Q: What does r²SCAN Berry phase and orbital centroids give for the substitutional carbon complex at sites B(-1,-1), B(-1,-2), N(-1,-2) and N(-1,0) in hexagonal boron nitride under an applied strain of (+2%, +2%)?
A: The Stark dipole moment is 21.7 D.